DFT results

formula & symmetry & case & functional & remark & result \\
\hline
SnRu2Zr & Fm-3m, #225 & Ru(Sn)^{0} defect, supercell of 32 atoms & DFT (PBEsol) & doubtful: the average over energy may be far from the value at the Fermi level itself, and can even change the other way & density of states N(E) averaged over approximately EF ± 0.4 eV 0.410 states/eV per atom \\
Pd5VAs & P4/mmm, #123 & Zn(Pd) defect (11-fold site), 1 out of 20 & r2SCAN+D3(BJ)-ATM & doubtful: it includes the strain energy of another functional's geometry & energy of substitution 0.7 eV \\
monocalcium aluminate & P2_1/m, #11 & K(Ca) defect, 1 out of 4 & LAK & doubtful: the moment doesn't fit the electron count, so bands are partly filled on this k-mesh & computed largest energy gap near the Fermi level 5.831 eV; computed gap between the highest occupied and lowest unoccupied levels 0.000 eV \\
Sn3CdPb3Te7 & P1, #1 & - & hybrid DFT (HSE06) & - & computed largest energy gap near the Fermi level 0.615 eV; computed gap between the highest occupied and lowest unoccupied levels 0.615 eV \\
Cr8Co & I4/mmm & - & DFT (PBEsol) & - & enthalpy of formation 0.1 eV per atom \\
PtRu6Nb5 & Immm, #71 & - & DFT (r2SCAN) & - & length of lattice vector a 4.291 Å; unit-cell parameter b 6.824 Å; unit-cell edge length c 12.77 Å; D_calc 11.24 g/cc; average nearest-neighbor distance 2.651 Å; minimum interatomic distance 2.611 Å \\
Ta6CrRu & I4/mmm & - & r2SCAN-L & - & density of states N(E) averaged over approximately EF ± 0.2 eV 0.649 states/eV per atom \\
SrAlSiH & P3m1 & (11-20) surface, 4.2 Å film & HSEsol & - & IP 4.0 eV \\
Ir3Rh & Pm-3m & (111) surface, 17.6 Å film & r2SCAN+SOC & doubtful: it includes the strain energy of another functional's geometry & surface formation energy 2.4 J m⁻² \\
ZrBrCl & - & Br(Cl)^{0} defect in a sheet, supercell of 36 atoms & r2SCAN+rVV10+SOC & doubtful & IP 4.1 eV \\
Ga3NAsSb & Imm2 & (100) surface, 5.6 Å film & DFT (PBEsol) & - & workfunction 4.7 eV \\
PdBaO3 & P6_3mc, #186 & (11-20) face, thickness t = 8.5 Å & HISS & - & IP 6.9 eV \\
Ta4N5 & I4/m, #87 & B(N) defect (5-fold site), 1 out of 20 & DFT (PBEsol) & - & density of states N(E) averaged over approximately EF ± 0.4 eV 0.209 states/eV per atom \\
orthorhombic iron disulphide & - & (100) face, thickness t = 4.4 Å & rSCAN & doubtful & workfunction 4.8 eV \\
SnTaS4 & P2_1/m, #11 & Nb(Ta) defect, 1 out of 4 & PBEsol+DMFT & - & long-time d-shell moment in the paramagnet (maximum over sites) 0.219 μ_B; max. instantaneous d moment 1.688 μ_B \\
Pt5S5Se4Te & P3m1, #156 & S(Pt)^{0} defect (site 1 of 5), supercell of 45 atoms & HISS & - & density of states N(E) averaged over approximately EF ± 0.4 eV 0.119 states/eV per atom \\
copper germanium selenide & Cmc2_1, #36 & (100) face, thickness t = 11.7 Å & hybrid DFT (HSE06) & - & average nearest-neighbor distance 2.360 Å; vertical distance between the film's topmost and bottommost nuclei 9.959 Å; minimum interatomic distance 2.321 Å \\
AsP3Se6 & Cm, #8 & - & r2SCAN+D3(BJ) & - & enthalpy of formation 0.0 eV per atom \\
Al5P3Sb2 & Imm2, #44 & - & PET-OMat-S (machine-learned potential) & - & enthalpy of formation -0.4 eV per atom \\
Y3Sb2Se & P-3m1, #164 & (11-20) face, thickness t = 4.2 Å & hybrid DFT (HSE06) & doubtful: it includes the strain energy of another functional's geometry & surface formation energy 0.9 J m⁻² \\
SnCdK2S4 & C2, #5 & - & DFT (PBEsol) & - & K0 23 GPa \\
V6PtIn & Pm-3 & - & HSEsol & - & density of states N(E) averaged over approximately EF ± 0.4 eV 0.721 states/eV per atom \\
AlWO4 & C2/m, #12 & (110) face, thickness t = 9.7 Å & r2SCAN+rVV10 & - & electron affinity 4.3 eV \\
Ga3PdPt2Mg3 & P-62m, #189 & (10-10) face, thickness t = 12.0 Å & DFT (r2SCAN) & - & average nearest-neighbor distance 2.588 Å; vertical distance between the film's topmost and bottommost nuclei 10.51 Å; minimum interatomic distance 2.493 Å \\
ZrScP2 & P4/mmm, #123 & - & OFR2 & doubtful: it includes the strain energy of another functional's geometry & enthalpy of formation -1.6 eV per atom \\
Mg3CdTe4 & P-4m2 & Se substituting for Te (next to 2 Cd and 2 Mg), 1 in 16 & DFT (PBEsol) & - & energy of substitution -0.5 eV \\
ZrPdAg & I4mm & (110) surface, 12.3 Å film & TASK & - & density of states N(E) averaged over approximately EF ± 0.2 eV 0.503 states/eV per atom \\
Ni3V & Pmmn, #59 & (100) face, thickness t = 8.1 Å & SOGGA & - & workfunction 5.0 eV \\
IrLa2Ge & - & slab cut parallel to the (100) plane, ~11 Å thick, indexed on the ordered crystal's axes & rVV10 & - & workfunction 3.6 eV \\
ZrAg2Sr2S5 & C2/m, #12 & (010) face, thickness t = 7.7 Å & DFT-LDA & - & IP 5.6 eV \\
Pd9NbHf2 & P4/mmm, #123 & - & OFR2 & - & density of states N(E) averaged over approximately EF ± 0.4 eV 0.760 states/eV per atom \\
Pb8Se3Te5 & P2/m, #10 & - & PET-MAD-S 1.6 (machine-learned potential) & - & cell volume per atom 33 Å³ per atom \\